compound; symmetry; method; remark; result
MgInVO4; P41; r2SCAN+U; -; formation energy -2.4 eV per atom
MnRhIrAl; F-43m, #216; r²SCAN; -; "electrons per atom (filled shells, Al 3p) 2.3; band centre from the Fermi level (filled shells, Al 3p) -4.19 eV"
LiAsF6·H2O; Imma, #74; HSE; -; calculated band gap 7.1 eV
CaPd2P2; P4/mmm, #123; r²SCAN; -; "mean Bader basin volume (Ca) 12.9 Å³; mean Bader basin volume (Pd) 17.9 Å³; mean Bader basin volume (P) 17.8 Å³"
Fe2Ir; C2/m, #12; r²SCAN; -; bulk modulus 225 GPa
CsMo3O8; P-3m1, #164; r2SCAN+U; -; "nearest neighbours (Mo–O) 1.72 Å; nearest neighbours (Cs–O) 3.26 Å"
HfZrIr4Zn2; P4/mmm; r²SCAN; -; "electrons per atom (filled shells, Hf 5d) 3.1; band centre from the Fermi level (filled shells, Hf 5d) -3.82 eV; electrons per atom (filled shells, Zr 4d) 3.1; band centre from the Fermi level (filled shells, Zr 4d) -3.72 eV; electrons per atom (filled shells, Ir 5d) 8.1; band centre from the Fermi level (filled shells, Ir 5d) -3.34 eV"
VNi2Pt; I-4m2; r²SCAN; -; largest spin moment within a sphere 0.63 μB
PtI2Cl2; Cmmm, #65; r2SCAN+rVV10; -; formation energy -0.5 eV per atom
M-holmium tantalate; -; r²SCAN; 4f levels left out; "energy above hull 0.0 meV/atom; density 9.39 g/cm³; formation energy with spin-orbit coupling -3.573 eV/atom"
V6CP2; C2/m, #12; r²SCAN; -; "unscreened plasma energy of free electrons 3.36 eV; least unscreened plasma energy over polarisations 3.23 eV; lowest plasmon 22.56 eV; plasmonic quality −ε1/ε2 at 633 nm 0.01; sunlight absorbed by an opaque piece 40 %; daylight through a 10 nm film 19 %"
C11H8Br2; P-1, #2; r2SCAN+rVV10; -; "electrons per atom (filled shells, C 2p) 3.1; electrons per atom (filled shells, H 1s) 0.7; band centre from the valence band top (filled shells, H 1s) -5.93 eV; electrons per atom (filled shells, Br 4p) 5.1; band centre from the valence band top (filled shells, Br 4p) -2.58 eV"
La4MgIr; F-43m, #216; r²SCAN; -; "elastic constant (C11) 67.5 GPa; elastic constant (C12) 37.1 GPa; elastic constant (C44) 20.7 GPa"
Ba3Si3ON5Cl; Cc, #9; r²SCAN; -; "field gradient Vzz (O) 8.15 ×10²¹ V/m²; field gradient's asymmetry (O) 0.05; quadrupole coupling size (O) 5.05 MHz; highest NQR line (O) 1.51 MHz; field gradient Vzz (Cl) -6.53 ×10²¹ V/m²; field gradient's asymmetry (Cl) 0.45"
CsHgAsS3; P21/c, #14; r2SCAN+rVV10; -; "electrons per atom (filled shells, As 4p) 2.9; electrons per atom (filled shells, S 3p) 4.8; band centre from the valence band top (filled shells, S 3p) -1.99 eV"
BaGeOF4; Pbcm, #57; r²SCAN; -; volume 13 Å³ per atom